Computed values

According to r2SCAN, tetragonal Nb4Ru5Al (space group P4/mmm, tetragonal) has a volume of 15.3 Å³ per atom.

According to r2SCAN, orthorhombic YMg2Pt2 (space group Cmc21, orthorhombic) has an abs. cross section per particle volume (small sphere in water, 400–700 nm) of 23 μm²/μm³ and an abs. cross section per particle volume (small sphere in water, 700–1350 nm) of 4.6 μm²/μm³.

According to r2SCAN, cubic Sc2Co21B6 (space group Fm-3m, cubic) has an average volume of scandium atoms by Bader partitioning of 9.4 Å³, an average volume of cobalt atoms by Bader partitioning of 10.8 Å³ and an average volume of boron atoms by Bader partitioning of 7.6 Å³.

According to r2SCAN, monoclinic CoRuS4 (space group P21/c, monoclinic) has an average net Bader charge per Co atom of 0.75 e, an average net Bader charge per Ru atom of 0.69 e and an average net Bader charge per S atom of -0.36 e.

According to r2SCAN, tetragonal ScHfIr6 (space group P4/mmm, tetragonal) has a ρλ along the worst axis of 7.69 ×10⁻¹⁶ Ω m².

According to r2SCAN, orthorhombic FrHgF5 (space group Imma, orthorhombic) has a D(E_F) with spin-orbit interaction of 0.31 per eV per atom.

At the r2SCAN level, hexagonal YFe3CoB (space group P6/mmm, hexagonal) shows a net spin moment of 0.00 μB per atom. As measured, it has a saturation moment per atom of 1.02 μB.

At the r2SCAN level, hexagonal Hf3Cu2Zn3 (space group P-62m, hexagonal) shows a partial DOS of Hf 5d states at E_F per eV and Hf atom of 1.46, a partial DOS of Cu 3d states at E_F per eV and Cu atom of 0.23 and a partial DOS of Zn 3d states at E_F per eV and Zn atom of 0.021.